Computed values

Crystal	Symmetry	System	Functional	Remark	Result
Sn2GeSi	Pmm2	(001)-plane biaxial strain: +1%	PET-OMat-S (machine-learned potential)	-	strain energy per atom 1.431 meV per atom; average in-plane stress (σ_xx + σ_yy)/2 (tensile > 0) 0.793 GPa
In3AlSb4	Pmm2	-0.75% biaxial strain in the (100) plane	SevenNet-0 (machine-learned potential)	-	strain energy per atom 0.705 meV per atom; average in-plane stress (σ_xx + σ_yy)/2 (tensile > 0) -0.427 GPa
SnGeSi2O8	Immm	-2% uniaxial strain along [100]	rigid-ion Morse (force field)	-	strain energy per atom 4.498 meV per atom; longitudinal stress in uniaxial tension (+) or compression (−) -7.756 GPa
RhPt	R-3m	+1.6% biaxial strain in the (0001) plane	DFT-PBEsol	doubtful	strain energy per atom 10.39 meV per atom